Calculated properties

According to PBEsol on HSE06 geometries, a Zn vacancy defect neighboring substitutional Sn on the Zn site in wurtzite ZnO in P63mc (charge +2, spin 1, about Cs symmetry, nucleus: Zn with 4 O at 1.97 to 1.98 Å, 3.55 Å from the atom with the most spin, mean of 2 alike) has a CQ(⁶⁷Zn) of -0.63 MHz and a local spin population from Voronoi analysis of 0.005 electrons.

At the r²SCAN on HSE06 geometries level, substitutional N on the O site neighboring substitutional Li on the Zn site in InGaZnO4 in P2/m (Ga and Zn ordered in rows, charge +3, spin 1/2, on the O site with 2 Ga and 2 Zn at a mean 1.99 Å, about C1 symmetry, nucleus: Zn with 4 O at 1.93 to 2.16 Å, 3.01 Å from the atom with the most spin) shows a CQ(⁶⁷Zn) of 49.2 MHz and a local spin population from Voronoi analysis of 0.002 electrons.

According to r²SCAN on HSE06 geometries, substitutional Zn on the Si site in 4H-SiC (4H polytype, charge -1, spin 1/2, on the hexagonal site of Si, about Cs symmetry, nucleus: Zn with 4 C at 2.00 to 2.17 Å, part of the defect, 2.17 Å from the atom with the most spin) has a CQ(⁶⁷Zn) of 44.5 MHz and a local spin population from Voronoi analysis of 0.077 electrons.

At the HSE06 level, N on Si's site next to Zn on Si's site in diamond cubic Si in Fd-3m (charge 0, spin 1/2, about Cs symmetry, nucleus: Zn with 3 Si at 2.39 to 2.48 Å and 1 N at 2.40 Å, part of the defect, 2.48 Å from the atom with the most spin) shows a CQ(⁶⁷Zn) of -32.7 MHz, an electric field gradient asymmetry parameter of 0.47, a local spin population from Voronoi analysis of 0.124 electrons, an atomic s spin population ρs (PAW sphere) of -0.004 electrons, a net p-electron spin within the atom's projector augmented-wave sphere of 0.056 electrons and a d-orbital spin population in the atom's PAW sphere of 0.009 electrons.